Calculated properties

1. Au3PSe4 (Pmn21), (111) surface plane: r2SCAN meta-GGA (remark: perhaps lowered by a distortion) surface formation energy 0.09 J/m2
2. Ti2Pd2Cu (Cmcm), (110) surface plane: r2SCAN meta-GGA surface formation energy 1.80 J/m2
3. Ba2Ta5O9 (P4/mmm), (100) surface plane: r2SCAN meta-GGA surface formation energy 1.43 J/m2
4. Mn2FeSi (F-43m), (331) surface plane: r2SCAN meta-GGA surface formation energy 2.21 J/m2
5. Al4As3P (P-43m), (100) surface plane: r2SCAN meta-GGA surface formation energy 1.31 J/m2
6. Fe3GaAl2 (Pmmm), (103) surface plane: r2SCAN meta-GGA surface formation energy 1.93 J/m2
7. Cu2HgSiTeS3 (Cm), (001) surface plane: r2SCAN meta-GGA surface formation energy 0.30 J/m2
8. ZnCr2F12 (P-1), (01-6) surface: r2SCAN+rVV10 surface formation energy 0.19 J/m2
9. Ti5SnSb2 (I4/mcm), (001) surface plane: r2SCAN meta-GGA surface formation energy 1.25 J/m2
10. Sr2Rh5B4 (Fmmm), (133) surface plane: r2SCAN meta-GGA surface formation energy 1.65 J/m2
11. half-Heusler YNiSb, (110) surface plane, nonmagnetic calculation: r2SCAN meta-GGA surface formation energy 1.36 J/m2
12. Hf2Zr6Pd3Ag (P4/mmm), (110) surface plane: r2SCAN meta-GGA surface formation energy 1.87 J/m2
13. SrBr2 (strontium dibromide) (Pnma), (101) surface plane: r2SCAN meta-GGA surface formation energy 0.16 J/m2
14. FeCo6 (C2/m), (010) surface: r2SCAN meta-GGA surface formation energy 2.50 J/m2
15. Si2ON2 (disilicon dinitride oxide) (Cmc21), (110) surface plane: r2SCAN+rVV10 surface formation energy 2.17 J/m2
16. Hf3ZnO (Pm-3m), (211) surface plane: r2SCAN meta-GGA surface formation energy 1.47 J/m2